Simulation summary

Formula & Space group & Method & Computed smallest valence-to-conduction band separation at the same k-point [eV] \\
\hline
La$_{4}$PoO$_{4}$Se & P4/mmm & hybrid DFT (HSE06) & 2.41 \\